DFT results

Formula & Symmetry & Case & Functional & Remark & Result \\
\hline
hcp titanium & - & Sb$_{Ti}$ & RPBE & the same calculation in PBEsol missed its lab check & relaxation volume 2.8 Å³; slope of the formation energy with tensile biaxial strain in the (001) plane 0 meV/%; slope of the formation energy with tensile strain under uniaxial stress along [100] 0 meV/% \\
InGaZnO$_{4}$ (indium gallium zinc oxide) & P2/m, no. 10 & F$_{i}$–N$_{O}$ center, ordered cations, ground-state configuration in each charge state & DD-r2SCAN & the pair may not be bound; not checked against measurements & relaxation volume (charge -1, Fermi level at the valence band top) 8.2 Å³; relaxation volume (charge -1, Fermi level at the conduction band bottom) 4.6 Å³ \\
quartz (silicon dioxide) & P3$_{2}$21, no. 154 & F$_{i}$–As$_{Si}$ center, ground-state structure at each charge state q & HSE06 & not checked against measurements & relaxation volume (charge 0) 29.6 Å³; slope of the formation energy with tensile biaxial strain in the (001) plane (charge 0) -104 meV/%; slope of the formation energy with tensile strain under uniaxial stress along [100] (charge 0, minimum over orientations) -73 meV/%; slope of the formation energy with tensile strain under uniaxial stress along [100] (charge 0, maximum over orientations) -25 meV/% \\
AlN (aluminium nitride) & - & Hg$_{Al}$, ground-state structure at each charge state q & DD-r2SCAN & not checked against measurements & relaxation volume (charge 0) 11.1 Å³; slope of the formation energy with tensile biaxial strain in the (001) plane (charge 0) -263 meV/%; slope of the formation energy with tensile strain under uniaxial stress along [100] (charge 0) -94 meV/% \\
monoclinic HfO2 & P21/c & Al on Hf's site next to interstitial H, in its lowest form at each charge & r2SCAN & not checked against measurements & relaxation volume (charge 0) -1.3 Å³; slope of the formation energy with tensile biaxial strain in the (001) plane (charge 0) 148 meV/%; slope of the formation energy with tensile strain under uniaxial stress along [100] (charge 0) 1 meV/% \\
diamond cubic Si & Fd-3m & Cr on Si's site, in its lowest form at each charge & r2SCAN & - & relaxation volume (charge -1, Fermi level at the valence band top) 3.2 Å³; relaxation volume (charge -1, Fermi level at the conduction band bottom) 6.0 Å³; slope of the formation energy with tensile biaxial strain in the (001) plane (charge -1, Fermi level at the valence band top, minimum over orientations) -66 meV/%; slope of the formation energy with tensile biaxial strain in the (001) plane (charge -1, Fermi level at the valence band top, maximum over orientations) -3 meV/%; slope of the formation energy with tensile strain under uniaxial stress along [110] (charge -1, Fermi level at the valence band top, minimum over orientations) -78 meV/%; slope of the formation energy with tensile strain under uniaxial stress along [110] (charge -1, Fermi level at the valence band top, maximum over orientations) 16 meV/% \\
Al$_{3}$Ni & Pnma, no. 62 & N$_{i}$ & r2SCAN & - & relaxation volume (192-site supercell) 7.7 Å³; distance from the defect atom to the nearest Al atom 1.85 Å; Bader charge of the N defect atom -2.44 e \\
α-aluminium oxide & R-3c, no. 167 & Cu$_{i}$, most stable configuration on the diffusion path & r2SCAN & not checked against measurements & relaxation volume (charge +1, Fermi level at the valence band top) 11.0 Å³; relaxation volume (charge +1, Fermi level at the conduction band bottom) 18.9 Å³ \\
anatase titania & I4$_{1}$/amd, no. 141 & N$_{O}$–Mg$_{Ti}$ center, ground-state structure at each charge state q & HSE06 & not checked against measurements & relaxation volume (charge 0) 12.4 Å³ \\
4H-carborundum & P6$_{3}$mc, no. 186 & B$_{C}$, ground-state structure at each charge state q & HSE06 & not checked against measurements & relaxation volume (charge +1, Fermi level at the valence band top) 4.7 Å³; relaxation volume (charge +1, Fermi level at the conduction band bottom) 5.0 Å³; slope of the formation energy with tensile biaxial strain in the (001) plane (charge +1, Fermi level at the valence band top) -79 meV/%; slope of the formation energy with tensile strain under uniaxial stress along [100] (charge +1, Fermi level at the valence band top) -31 meV/% \\
hexagonal La2O3 & P-3m1 & Zn on La's site, in its lowest form at each charge & DD-r2SCAN & not checked against measurements & relaxation volume (charge -1, Fermi level at the valence band top) -2.7 Å³; relaxation volume (charge -1, Fermi level at the conduction band bottom) -3.2 Å³; slope of the formation energy with tensile biaxial strain in the (001) plane (charge -1, Fermi level at the valence band top) 116 meV/%; slope of the formation energy with tensile strain under uniaxial stress along [100] (charge -1, Fermi level at the valence band top) 22 meV/% \\
CaF2-type cobalt disilicide & - & C$_{Si}$ & RPBE & not checked against measurements & relaxation volume -6.6 Å³; slope of the formation energy with tensile biaxial strain in the (001) plane 53 meV/%; slope of the formation energy with tensile strain under uniaxial stress along [100] 16 meV/% \\